formula; symmetry; method; remark; result
CdSnI4; C2/m; LDA; doubtful; electron effective mass 0.70 electron masses
W2MoO9; P4/mmm; PET-OMAD-S (machine-learned potential); -; volume 13.7 Å³ per atom